First-principles data

Mo15Si2Sb10 (Cm), middle pair
functional: r2SCAN+SOC
remark: doubtful: it includes the strain energy of another functional's geometry
interaction energy of the pair (negative for attraction): -0.102 eV

Ga$_8$Pt$_5$NiSr$_2$ (I4/mmm), close pair
functional: GAM
remark: doubtful: it includes the strain energy of another functional's geometry
interaction energy of the pair (negative for attraction): 0.131 eV

Sn5PbSiO8 (P1), close pair
functional: DFT-PBEsol
remark: doubtful: the cells may differ in a second way, such as a distortion that only some of them made, so their differences needn't come from the stated change
interaction energy of the pair (negative for attraction): -0.093 eV

GaZn$_7$Pd$_4$La (Cm), far pair
functional: DFT-HSE06
remark: doubtful: it includes the strain energy of another functional's geometry
interaction energy of the pair (negative for attraction): -0.013 eV